Simulation summary

| Crystal | Space group | System | Method | Remark | Formation energy [eV per atom] | lab value |
|---|---|---|---|---|---|---|
| MnTa2S6 | C2/m, monoclinic | nanosheet, 1L | LDA | doubtful: it includes the strain energy of another functional's geometry | -1.0 | - |
| Co2Al5 | P6_3/mmc, hexagonal | - | WC | doubtful: it includes the strain energy of another functional's geometry | -0.5 | formation enthalpy -294 kJ/mol, or -0.435 eV/atom (ε) |
| Co4Sb4Te3S | P1 | - | HSE | doubtful: it includes the strain energy of another functional's geometry | -0.2 | - |
| MnNiCu2 | I4/mmm, tetragonal | - | MACE-MPA-0 (machine-learned potential) | - | 0.0 | - |
| LuScCF2 | C2/m, monoclinic | - | BLYP | doubtful: it includes the strain energy of another functional's geometry | -2.6 | - |
| BaAg2InSe4 | I-42m, tetragonal | - | r²SCAN | - | -0.9 | - |
| WTe3O12 | R-3, rhombohedral | - | r²SCAN | doubtful: two programs disagree under PBEsol | -1.3 | - |
| Y2Pt10Al3Ga | Amm2, orthorhombic | - | PET-OMAD-S (machine-learned potential) | - | -1.0 | - |
| CsS3 | P-1, triclinic | - | rMS-RPBEl | doubtful: it includes the strain energy of another functional's geometry | -0.5 | - |
| Pb2HgF6 | Immm, orthorhombic | - | HSE | - | -2.1 | - |
| Nb2Sn3 | Cmce, orthorhombic | - | HSE | doubtful: it includes the strain energy of another functional's geometry | -0.2 | - |
| ScMnRh2 | Fm-3m, cubic | - | GGA-PBEsol | - | -0.5 | - |
| Fe6CoNi5Pt2 | Amm2 | - | GGA-PBEsol | - | 0.0 | - |
| Hf2Co3Ge | P6_3/mmc, hexagonal | - | GGA-PBEsol | - | -0.6 | - |
| TiCoSi | P2_1/m, monoclinic | - | vdW-DF2 | doubtful: it includes the strain energy of another functional's geometry | -0.5 | - |
| Ti4C2SnPb | P2/m, monoclinic | - | PET-MAD-S 1.6 (machine-learned potential) | - | -0.7 | - |
| ZrSnS2Se2 | Cm | sheet, 1 layer | MACE-MPA-0 (machine-learned potential) | doubtful: it includes the strain energy of another functional's geometry | -0.8 | - |
| NaLiTe | Pnma | - | r²SCAN | - | -1.2 | - |
| Ca2LaSbO6 | P2_1/c, monoclinic | - | MACE-MPA-0 (machine-learned potential) | - | -2.8 | - |
| LiCdI3 | C2/m, monoclinic | - | r2SCAN-L | doubtful: it includes the strain energy of another functional's geometry | -1.1 | - |
| Hf4Fe4Ir2Rh2AlIn3 | Fmm2 | - | GGA-PBEsol | - | -0.5 | - |
| Ta2V2CN3 | P3m1, trigonal | - | HSE | doubtful: it includes the strain energy of another functional's geometry | -0.6 | - |
| Pb6S2TeSe3 | C2, monoclinic | - | HSE | - | -0.5 | - |
| RuSn3Pb5 | Amm2, orthorhombic | - | HSE | - | 0.1 | - |
| Ta2MoCrN4 | P-6m2, hexagonal | - | vdW-DF2 | doubtful: it includes the strain energy of another functional's geometry | -0.7 | - |
| MgNiSi | Pnma, orthorhombic | - | LDA | doubtful: it includes the strain energy of another functional's geometry | -0.5 | - |
| K2NaBi | P63/mmc | - | r2SCAN+SOC | doubtful: it includes the strain energy of another functional's geometry | -0.5 | - |
| Nb5Ru | Cmmm, orthorhombic | - | LAK | doubtful: it includes the strain energy of another functional's geometry | -0.1 | - |
| AgAu2VSe4 | P-42m, tetragonal | - | rSCAN | - | -0.3 | - |
| Hf6ZnSn2 | P-62m, hexagonal | - | r2SCAN+SOC | doubtful: it includes the strain energy of another functional's geometry | -0.3 | - |
| Zn2MgCdS3Se | Pm | - | GGA-PBEsol | - | -0.9 | - |
| Zr2Co2Al | P4/mbm, tetragonal | - | GGA-PBEsol | - | -0.4 | - |